Calculated properties

According to PBEsol, a (110)-oriented surface of Ca1 Zn1 in Pm$\bar{3}$m, #221 (20.4 Å thin film) has a work function of 3.10 eV.

At the HSE06 level, a (100)-oriented surface of Ir4 Ni5 in I4/mmm, #139 (7.8 Å thin film) (remark: doubtful) shows a work function of 4.31 eV.

At the r2SCAN level, the (100) surface of MgTiNi in P4/nmm (4.5 Å film) shows a work function of 3.73 eV.

At the HISS level, the (10-11) surface of TaCo6Ge6 in P6/mmm (11.2 Å film) shows a work function of 5.11 eV.

According to PBEsol, the (10-10) surface of ZrPd2Sb in P63/mmc (11.5 Å film) has a work function of 3.95 eV.

According to r2SCAN, a (100)-oriented surface of Ag3 Sn1 in Imm2, #44 (9.4 Å thin film) has a work function of 4.32 eV.

At the r2SCAN+SOC level, a (110)-oriented surface of Al1 Ir2 W1 in P4/mmm, #123 (6.0 Å thin film) shows a work function of 4.90 eV.

At the r2SCAN+D3(BJ)-ATM level, a (001)-oriented surface of Nb4 Ta1 in I4/m, #87 (6.5 Å thin film) shows a work function of 3.57 eV.

At the PBEsol level, a (11$\bar{2}$0)-oriented surface of Ga1 Ge1 N2 Ti4 in P$\bar{6}$m2, #187 (7.5 Å thin film) shows a work function of 3.47 eV.

At the PBEsol level, the (10-10) surface of RhAl2 in P-62m (6.1 Å film) shows a work function of 4.64 eV.

According to HISS, a (001)-cut slab of Al3 Mn4 (roughly 10 Å in thickness, corresponding to a {100} face of the cubic parent) has a work function of 2.99 eV.

According to r2SCAN, a (010)-oriented surface of Co1 Ge4 La2 Pt1 in Amm2, #38 (4.3 Å thin film) has a work function of 3.31 eV.